DFT results

formula; symmetry; case; method; remark; quadrupole coupling eQVzz/h of ⁶⁹Ga [MHz]; net spin on the atom (in its Voronoi cell) [electrons]
wurtzite GaN; P63mc; Ge on N's site, charge +1, spin 1, about C3v symmetry, nucleus: Ga with 4 N at 1.94 to 1.96 Å, 3.75 Å from the atom with the most spin, mean of 3 alike; DD-PBE0 on HSE06 geometries; -; -4.00; -0.002
beta-Ga2O3; #12; C_O–F_O pair, charge 0, spin 1/2, on the O site with 3 Ga at a mean 1.91 Å and the O site with 3 Ga at a mean 1.87 Å, about C1 symmetry, nucleus: Ga with 3 O at 1.87 to 1.91 Å and 1 C at 1.89 Å, 1.89 Å from the atom with the most spin; PBEsol on HSE06 geometries; this charge is never the stable one; -39.2; 0.015